{"compound": "SrAu8Zn4", "space_group": "I4/mmm", "method": "r2SCAN meta-GGA", "absorptive part ε2 of the interband dielectric function averaged from 800 to 2500 nm": 54}
{"compound": "Nb3S4", "space_group": "P-3m1, no. 164", "method": "r²SCAN+rVV10", "absorptive part ε2 of the interband dielectric function averaged from 800 to 2500 nm": 11}